Calculated properties

Task: estimate the HSE06 hybrid DFT result for the (130) face of BiBaO$_{2}$I in #63 (outermost layer BiBaO2I, subsurface BiBaO2I, from the bulk band edges).
Answer: CBM depth below vacuum 1.74 eV